DFT results

At the PBEsol level, Ta7Co6 (R-3m) shows an atomic volume of 13.8 A^3/atom.